Calculated properties

Calculations on InGa3As3P [R3m] with DFT (PBEsol) yield an energy of formation of -0.3 eV/atom.
Calculations on C10H6Br2CuI4N2 [P-1] with DFT (r2SCAN) (remark: doubtful: it includes the strain energy of another functional's geometry) yield an energy of formation of 0.0 eV/atom.
With MACE-MPA-0 (machine-learned potential), we obtain for MgCoPI [Pmm2] an energy of formation of -0.2 eV/atom.
Calculations on WRhNi2 [I4/mmm] with PET-OMat-S (machine-learned potential) yield an energy of formation of -0.1 eV/atom.
With PET-OMat-S (machine-learned potential), we obtain for Zr5S4Se6 [P3m1] (remark: doubtful: it includes the strain energy of another functional's geometry) an energy of formation of -1.4 eV/atom.
Calculations on HgCdS2 [R3m] with PBEsol+D3(BJ) yield an energy of formation of -0.5 eV/atom.
Calculations on GaSF [Amm2] with r2SCAN+D3(BJ) yield an energy of formation of -1.5 eV/atom.
Calculations on Nb2TiSiC4 [P3m1] with DFT-LDA yield an energy of formation of 0.0 eV/atom.
Calculations on Mg3SSe2 [P3m1] with hybrid DFT (HSE06) (remark: doubtful: it includes the strain energy of another functional's geometry) yield an energy of formation of -1.5 eV/atom.
With rev-vdW-DF2, we obtain for Y3PdCd2 [P-3m1] (remark: doubtful: it includes the strain energy of another functional's geometry) an energy of formation of -0.5 eV/atom.
With mBEEF, we obtain for Sn3Ge7Si6 [R3m] (remark: doubtful: it includes the strain energy of another functional's geometry) an energy of formation of 0.1 eV/atom.
With vdW-DF, we obtain for CaBiAsO6 [P312] (remark: doubtful: it includes the strain energy of another functional's geometry) an energy of formation of -1.5 eV/atom.
With RPA@r2SCAN, we obtain for Mo2SSeTe2 [P3m1] an energy of formation of -0.6 eV/atom.
Calculations on Hf2ZrO [Cc] with MS-B86bl yield an energy of formation of -1.3 eV/atom.
With OFR2, we obtain for TaCrIr6 [P4/mmm] an energy of formation of -0.4 eV/atom.
Calculations on Y4SeS2 [R-3m] with vdW-DF3-opt1 yield an energy of formation of -1.8 eV/atom.
With hybrid DFT (HSE06), we obtain for BaNiIrSi2 [I-4m2] (remark: doubtful: it includes the strain energy of another functional's geometry) an energy of formation of -0.7 eV/atom.
With DFT (PBEsol), we obtain for TaNbN [Cm] an energy of formation of -1.1 eV/atom.
With WC, we obtain for GaAlAs2 [Pmc2_1] (remark: doubtful: it includes the strain energy of another functional's geometry) an energy of formation of -0.4 eV/atom.
With OFR2, we obtain for UPt2In [I4/mmm] (remark: doubtful: it includes the strain energy of another functional's geometry) an energy of formation of -0.6 eV/atom.
Calculations on CH3Cl [Cmc2_1] with RPA@r2SCAN yield an energy of formation of -0.3 eV/atom.
With DFT (r2SCAN), we obtain for RhNiTi2Al4 [Imm2] an energy of formation of -0.6 eV/atom.
Calculations on CaSn2S3 [P-3m1] with DFT (PBEsol) yield an energy of formation of -1.0 eV/atom.
Calculations on PdZnIn4 [P4/mmm] with vdW-DF3-opt2 yield an energy of formation of -0.2 eV/atom.
With DFT (PBEsol), we obtain for Pd3Sb [Pm-3m] an energy of formation of -0.4 eV/atom.
With SCAN, we obtain for SrCu2SiTe4 [I222] (remark: doubtful: it includes the strain energy of another functional's geometry) an energy of formation of -0.5 eV/atom.
Calculations on Cr4ZnGa [P4/nmm] with r2SCAN+rVV10 (remark: not the ground state; doubtful: it includes the strain energy of another functional's geometry) yield an energy of formation of 0.1 eV/atom.
With SOGGA, we obtain for MnCo2Al5 [I4/mmm] an energy of formation of -0.4 eV/atom.
With DFT (r2SCAN), we obtain for Y6Al3O2 [I4/mmm] an energy of formation of -1.4 eV/atom.
With PET-OMat-S (machine-learned potential), we obtain for Zr2MoTe6 [C2/m] (remark: doubtful: it includes the strain energy of another functional's geometry) an energy of formation of -0.6 eV/atom.
Calculations on Y12AlSn3 [P4/mmm] with MACE-MPA-0 (machine-learned potential) yield an energy of formation of -0.4 eV/atom.
With DFT (PBEsol), we obtain for BaCaSi4 [P6/mmm] an energy of formation of -0.4 eV/atom.